* BeO (beryllium oxide) in #216, (001) in-plane biaxial strain of +3%: HSE theoretical band gap 8.18 eV [experimental value: unstrained BeO (wurtzite, P63mc): band gap = 10.5 eV (approximate value)]
* CoH6Lu in #166: GGA-PBEsol elastic Debye temperature 497.4 K